Simulation summary

formula; symmetry; system; functional; result
vacancy-ordered double perovskite rubidium hexabromostannate; -; (1 1 1) surface plane, 6.1-Å-thick slab; DFT-r2SCAN; electron affinity 4.51 eV
NbSSe; R3m; -; DFT-PBE; "density of states within about 0.2 eV of the Fermi level 0.878 states/eV per atom; mean Fermi velocity 2.349 10⁵ m/s"
Li2GaAlO4; C2/m; (0 1 0) surface plane, 4.3-Å-thick slab; HSE06@PBE; computed band gap 3.57 eV
Ag2CuAl; Cm; (0 1 0) surface plane, 5.9-Å-thick slab; DFT-r2SCAN; surface energy 1.24 J/m²
IrAl; P3m1; neutral missing aluminum atom (v_{Al}) (site 3 of 4), -3% biaxial strain in the (0001) plane, 32-atom supercell; BLYP; density of states within about 0.4 eV of the Fermi level 0.545 states/eV per atom
TiMoN2; C2/m; tungsten atom occupying a molybdenum lattice site (W_{Mo}) (site 3 of 3), 1 of 8 replaced; DFT-r2SCAN; substitution energy 0.36 eV
fluorite-type lead fluoride; -; (1 1 1) surface plane, 17.0-Å-thick slab; DFT-r2SCAN; electron affinity 2.14 eV
SnGe4Te5; Cm; neutral germanium-on-tellurium antisite (Ge_{Te}) (site 4 of 5), 30-atom supercell, referenced to the pure elements; PET-OMat-S (machine-learned potential); formation energy 1.27 eV